Calculations on MgInP₃O₉ (P6̄c2) (gap: HSE06, wavelength: 589, thickness: 500) with r2SCAN with independent particles and HSE06's gap, at long wavelengths yield an index of refraction n(λ → ∞) at the independent-particle level of 1.70 and an IPA birefringence Δn(0) in the static limit of 0.049.
With r2SCAN with independent particles and r2SCAN's gap, at long wavelengths, we obtain for Ca(N3)2 (Ccce) (gap: own, wavelength: 589, thickness: 500) an index of refraction n(λ → ∞) at the independent-particle level of 1.99 and an IPA birefringence Δn(0) in the static limit of 1.020.
Calculations on Y₂TiSiO₇ (Cm) (gap: HSE06, wavelength: 589, thickness: 500) with r2SCAN with independent particles and HSE06's gap, at long wavelengths yield an index of refraction n(λ → ∞) at the independent-particle level of 1.81 and an IPA birefringence Δn(0) in the static limit of 0.029.
With r2SCAN with independent particles and HSE06's gap, at long wavelengths, we obtain for NaAuF₄ (I4/mcm) (gap: HSE06, wavelength: 589, thickness: 500) an index of refraction n(λ → ∞) at the independent-particle level of 1.63 and an IPA birefringence Δn(0) in the static limit of 0.109.
Calculations on RuOsGe₃ (Pbcn) (gap: HSE06, wavelength: 589, thickness: 500) with r2SCAN+rVV10 with independent particles and HSE06's gap, at long wavelengths yield an index of refraction n(λ → ∞) at the independent-particle level of 4.43 and an IPA birefringence Δn(0) in the static limit of 0.209.
Calculations on Ba2HfSbO6 (Cmmm) (gap: HSE06, wavelength: 589, thickness: 500) with r2SCAN with independent particles and HSE06's gap, at long wavelengths yield an index of refraction n(λ → ∞) at the independent-particle level of 2.17 and an IPA birefringence Δn(0) in the static limit of 0.124.
Calculations on Cs₂OsWO₈ (I4̄2m) (gap: HSE06, wavelength: 589, thickness: 500) with r2SCAN with independent particles and HSE06's gap, at long wavelengths yield an index of refraction n(λ → ∞) at the independent-particle level of 1.89 and an IPA birefringence Δn(0) in the static limit of 0.039.
With r2SCAN+rVV10 with independent particles and HSE06's gap, at long wavelengths, we obtain for ordered Hg₀.₂₅Cd₀.₇₅Se (C2/m) (gap: HSE06, wavelength: 589, thickness: 500) an index of refraction n(λ → ∞) at the independent-particle level of 2.78 and an IPA birefringence Δn(0) in the static limit of 0.605.
Calculations on CsAsO₂ (Cc) (gap: HSE06, wavelength: 589, thickness: 500) with r2SCAN+rVV10 with independent particles and HSE06's gap, at long wavelengths yield an index of refraction n(λ → ∞) at the independent-particle level of 1.81 and an IPA birefringence Δn(0) in the static limit of 0.064.
With r2SCAN with independent particles and r2SCAN's gap, at long wavelengths, we obtain for CaNb2WSe6 (P-62m) (gap: own, wavelength: 589, thickness: 500) an index of refraction n(λ → ∞) at the independent-particle level of 3.39 and an IPA birefringence Δn(0) in the static limit of 0.778.
Calculations on Na₃Ga₃S₄ (C2/m) (gap: HSE06, wavelength: 1550, thickness: 500) with r2SCAN with independent particles and HSE06's gap, at long wavelengths yield an index of refraction n(λ → ∞) at the independent-particle level of 2.39 and an IPA birefringence Δn(0) in the static limit of 0.271.
Calculations on KCu2TaS4 (P2) (gap: own, wavelength: 589, thickness: 500) with r2SCAN+rVV10 with independent particles and r2SCAN+rVV10's gap, at long wavelengths yield an index of refraction n(λ → ∞) at the independent-particle level of 2.38 and an IPA birefringence Δn(0) in the static limit of 0.241.
Calculations on CsYHgTe₃ (Cmcm) (gap: own, wavelength: 2000, thickness: 500) with r2SCAN+rVV10 with independent particles and r2SCAN+rVV10's gap, at long wavelengths yield an index of refraction n(λ → ∞) at the independent-particle level of 2.78 and an IPA birefringence Δn(0) in the static limit of 0.295.
Calculations on Sr(PF₆)Cl (P4/nmm) (gap: G0W0, wavelength: 157, thickness: 500) with r2SCAN with independent particles and G0W0's gap, at long wavelengths yield an index of refraction n(λ → ∞) at the independent-particle level of 1.44 and an IPA birefringence Δn(0) in the static limit of 0.014.
With r2SCAN with independent particles and HSE06's gap, at long wavelengths, we obtain for CsTaF₆ (R3̄) (gap: HSE06, wavelength: 589, thickness: 500) an index of refraction n(λ → ∞) at the independent-particle level of 1.49 and an IPA birefringence Δn(0) in the static limit of 0.012.
Calculations on CsPdPtSe₃ (C2/m) (gap: own, wavelength: 589, thickness: 500) with r2SCAN+rVV10 with independent particles and r2SCAN+rVV10's gap, at long wavelengths yield an index of refraction n(λ → ∞) at the independent-particle level of 3.45 and an IPA birefringence Δn(0) in the static limit of 1.008.
With r2SCAN with independent particles and HSE06's gap, at long wavelengths, we obtain for KAg₂PS₄ (I4̄2m) (gap: HSE06, wavelength: 1064, thickness: 500) an index of refraction n(λ → ∞) at the independent-particle level of 2.30 and an IPA birefringence Δn(0) in the static limit of 0.134.
With r2SCAN+rVV10 with independent particles and HSE06's gap, at long wavelengths, we obtain for Ag4I3Br (Pm-3m) (gap: HSE06, wavelength: 589, thickness: 500) an index of refraction n(λ → ∞) at the independent-particle level of 2.46 and an IPA birefringence Δn(0) in the static limit of 0.000.
With r2SCAN+rVV10 with independent particles and HSE06's gap, at long wavelengths, we obtain for RaHfS₃ (I4/mcm) (gap: HSE06, wavelength: 589, thickness: 500) an index of refraction n(λ → ∞) at the independent-particle level of 2.72 and an IPA birefringence Δn(0) in the static limit of 0.010.
With r2SCAN+rVV10 with independent particles and G0W0's gap, at long wavelengths, we obtain for LiVRhGa (F-43m) (gap: G0W0, wavelength: 589, thickness: 500) an index of refraction n(λ → ∞) at the independent-particle level of 5.67 and an IPA birefringence Δn(0) in the static limit of 0.000.
With r2SCAN with independent particles and HSE06's gap, at long wavelengths, we obtain for AlHS2 (Cc) (gap: HSE06, wavelength: 589, thickness: 500) an index of refraction n(λ → ∞) at the independent-particle level of 2.02 and an IPA birefringence Δn(0) in the static limit of 0.121.
Calculations on TlNbWO6 (Ima2) (gap: HSE06, wavelength: 589, thickness: 500) with r2SCAN with independent particles and HSE06's gap, at long wavelengths yield an index of refraction n(λ → ∞) at the independent-particle level of 2.20 and an IPA birefringence Δn(0) in the static limit of 0.123.
Calculations on Cs₂TlBiH₂ (Imm2) (gap: own, wavelength: 589, thickness: 500) with r2SCAN with independent particles and r2SCAN's gap, at long wavelengths yield an index of refraction n(λ → ∞) at the independent-particle level of 2.85 and an IPA birefringence Δn(0) in the static limit of 1.060.
Calculations on BaGeO₃ (P1̄) (gap: HSE06, wavelength: 589, thickness: 500) with r2SCAN+rVV10 with independent particles and HSE06's gap, at long wavelengths yield an index of refraction n(λ → ∞) at the independent-particle level of 1.74 and an IPA birefringence Δn(0) in the static limit of 0.008. In the lab, BaGeO3 (hexagonal) shows a refractive index of 1.678 (at 589 nm, least principal value).
With r2SCAN with independent particles and HSE06's gap, at long wavelengths, we obtain for Ca2NH (R-3m) (gap: HSE06, wavelength: 589, thickness: 500) an index of refraction n(λ → ∞) at the independent-particle level of 2.15 and an IPA birefringence Δn(0) in the static limit of 0.066.
With r2SCAN with independent particles and HSE06's gap, at long wavelengths, we obtain for B₂S₃ (P6₃/mcm) (gap: HSE06, wavelength: 589, thickness: 500) an index of refraction n(λ → ∞) at the independent-particle level of 2.31 and an IPA birefringence Δn(0) in the static limit of 0.774.
Calculations on Na₅As₂H (P4mm) (gap: own, wavelength: 589, thickness: 500) with PBEsol with independent particles and PBEsol's gap, at long wavelengths yield an index of refraction n(λ → ∞) at the independent-particle level of 3.05 and an IPA birefringence Δn(0) in the static limit of 0.391.
Calculations on ReO3-type MoO₃ (Pm3̄m) (gap: HSE06, wavelength: 589, thickness: 500) with r2SCAN with independent particles and HSE06's gap, at long wavelengths yield an index of refraction n(λ → ∞) at the independent-particle level of 3.12 and an IPA birefringence Δn(0) in the static limit of 0.000. In experiments on MoO3 (Pnma), the refractive index is 2.3.
Calculations on CaSiN₂ (Pna2₁) (gap: HSE06, wavelength: 589, thickness: 500) with r2SCAN+rVV10 with independent particles and HSE06's gap, at long wavelengths yield an index of refraction n(λ → ∞) at the independent-particle level of 2.06 and an IPA birefringence Δn(0) in the static limit of 0.016.
Calculations on brannerite-type CdV2O6 (C2/m) (gap: HSE06, wavelength: 589, thickness: 500) with r2SCAN with independent particles and HSE06's gap, at long wavelengths yield an index of refraction n(λ → ∞) at the independent-particle level of 2.31 and an IPA birefringence Δn(0) in the static limit of 0.233.
Calculations on NaInZrBr6 (R3) (gap: HSE06, wavelength: 589, thickness: 500) with r2SCAN with independent particles and HSE06's gap, at long wavelengths yield an index of refraction n(λ → ∞) at the independent-particle level of 2.10 and an IPA birefringence Δn(0) in the static limit of 0.130.
Calculations on orthorhombic CaTiO₃ (Pnma) (gap: G0W0, wavelength: 589, thickness: 500) with r2SCAN with independent particles and G0W0's gap, at long wavelengths yield an index of refraction n(λ → ∞) at the independent-particle level of 2.20 and an IPA birefringence Δn(0) in the static limit of 0.004. Experiment gives it a refractive index of 2.38 (perovskite, orthorhombic, at 589 nm) and a size of the birefringence of 0.002 (perovskite, orthorhombic, single crystal, at 589 nm).